When Ge2TeSe (Pmc21) is calculated with r2SCAN+D4, the atomic volume is 26 Å3/atom.
We ran r2SCAN+rVV10 on CaAl2Se4 (Ama2) and found that its ρ_calc is 3.89 g cm⁻³, its E_hull (compound itself excluded from the hull) is 14 meV per atom and its energy of cohesion is 4.32 eV/atom.
We ran DFT-PBE on Ti4Nb3Sn (P4/mmm) and found that its net spin moment is 0.0 μB/atom.
We ran DFT-PBE on LiCoPdF6 (P-31c) and found that its net spin moment is 0.2 μB/atom.
We ran DFT (r2SCAN) on Hf4GaC3 (P3m1) and found that its net spin moment is 0.0 μB/atom.
We ran DFT-PBE on Cs3AgO (P63/mmc) and found that its atomic volume is 44 Å3/atom.
In experiments on TiOCl (Pmmn), the formation enthalpy is -761.5 kJ/mol, or -2.631 eV/atom (FeOCl type, 298 K). We ran hybrid DFT (HSE06) on FeOCl-type titanium(III) oxide chloride and found that its heat of formation is -2.6 eV/atom.
We ran hybrid DFT (HSE06) on Lu3InO6 (P21/c) and found that its heat of formation is -3.1 eV/atom.
When Cs3CoS3 (P63/m) is calculated with DFT (r2SCAN), the ρ_calc is 3.20 g cm⁻³ and the energy of cohesion is 3.28 eV/atom.
When CsCaSb (P4/nmm) is calculated with r2SCANh, the theoretical bandgap energy is 2.5 eV.
We ran LDA against the same mixture on NaAlSnO4 (P-6) (compare: mixture) and found that its energy above the competing phase assemblage in the local-density approximation is 24 meV per atom.
When CsCoBr3 (P63/mmc) is calculated with r2SCAN+U, the highest magnetic moment on any atom is 2.67 Bohr magnetons, the μ_0M_s is 0.00 T and the energy by which FM order is favored over the best competing order is -2 meV per magnetic atom.